Simulation summary

HSE06 run on N dangling bond backed by three Ga, with the N replaced by Se, near the Si3N4/polar GaN interfaces, 1.0 Å into the GaN from interface 2, the N face, (000-1), of GaN against Si3N4 (remark: one site in one model; not checked against measurements) finished: passivation reaction energy (negative if exothermic) exchanging atoms with trigonal Se and N2 molecules (Fermi level at mid-gap of GaN) = -0.50 eV
HISS run on N dangling bond backed by three Ga, with the N replaced by Se, near the SiO2/polar GaN interfaces, 1.0 Å into the GaN from interface 2, the N face, (000-1), of GaN against SiO2 (remark: one site in one model; not checked against measurements) finished: passivation reaction energy (negative if exothermic) exchanging atoms with trigonal Se and N2 molecules (Fermi level at mid-gap of GaN) = -0.99 eV